Simulation summary

crystal  system  theory  remark  result
(2×1) Si(100) with F on every dimer atom, one each  etch step F2(g) → F (on a further Si) + F (on the site's own Si and its neighbour Si), with the surface's Si-Si parted (the first reaction of F2 near the Si-O back bond of (*O)(*Si)(*SiF)SiF; O inserted in one of its back bonds), surface unit cell of 1.18 nm²  transition-state theory on RPBE//r²SCAN+rVV10  r2SCAN+rVV10 missed its lab check on barriers; another bond may react more easily  log10(rate/s⁻¹) per free site, from the gas at 1 Torr and 25 °C 0.2; log10(rate/s⁻¹) per free site, from the gas at 1 Torr and 250 °C 1.7; log10(rate/s⁻¹) per free site, from the gas at 1 Torr and 600 °C 2.7
hydroxylated (101) surface of α-cristobalite SiO2, 4.9 OH nm⁻², all single silanols  reaction OH* + MeSO3H → O3SMe* + H2O (surface group's replacement), surface cell area 1.63 nm²  transition-state theory on ωB97M-V//r²SCAN+rVV10  not checked against measurements  log10(rate/s⁻¹) per free site from the gas at 1 Torr, 200 °C 0.6; log10(rate/s⁻¹) per free site from the gas at 1 Torr, 300 °C 0.5; log10(rate/s⁻¹) per free site from the gas at 1 Torr, 400 °C 0.5; log10 k (s⁻¹) for barrier crossing from the adsorbed state, 100 °C 0.2; log10 k (s⁻¹) for barrier crossing from the adsorbed state, 200 °C 2.7; log10 k (s⁻¹) for barrier crossing from the adsorbed state, 300 °C 4.4